Computed values

At the r2SCAN level, CSi<sub>4</sub> (Imma, no. 74) shows an average DOS within approximately ±0.2 eV of the Fermi level of 0.067 states/eV per atom.

According to LDA, the sodium lithium selenide NaLiSe<sub>2</sub> (P3m1, no. 156) has a formation enthalpy of -0.84 eV per atom.

At the HSE06@PBE level, a 2D slab of lead oxide PbO (+0.5% in-plane biaxial strain) shows a VBM depth below vacuum of 5.71 eV.

According to PBE, the magnesium cadmium zinc oxide MgCd<sub>2</sub>Zn<sub>3</sub>O<sub>6</sub> (C222, no. 21) (+4.5% shear, axes [100] and [010]) has a computed energy band gap of 0.51 eV.

At the MACE-MPA-0 (machine-learned potential) level, the barium cadmium tin oxide BaCdSn<sub>2</sub>O<sub>6</sub> (R3, no. 146) shows a cell volume per atom of 15.0 A^3/atom.

According to BLYP, calcite-type ScBO<sub>3</sub> has a harmonic average of the effective mass of holes over crystal directions of 1.721 m_e.

According to r2SCAN, GaAlAsSb (R3m) (remark: doubtful: it includes the strain energy of another functional's geometry) has a formation enthalpy of -0.38 eV per atom.

According to PBEsol, NaLiNb2O6 (R3) (-2.4% uniaxial strain along [0001], other dimensions held) has a computed energy band gap of 3.12 eV.